With r2SCAN, we obtain for Sr2ZnS3 [Pnma] (at 300 K) a frequency ω at which the normalized cumulative κ_L of 100 nm grains reaches 50% of 60 cm-1 and a frequency ω at which the normalized cumulative κ_L of 100 nm grains reaches 90% of 138 cm-1. With r2SCAN, we obtain for YRhTeO6 [P-31c] a d_NN(Te–O) of 1.94 Å, a d_NN(Rh–O) of 2.03 Å and a d_NN(Y–O) of 2.29 Å.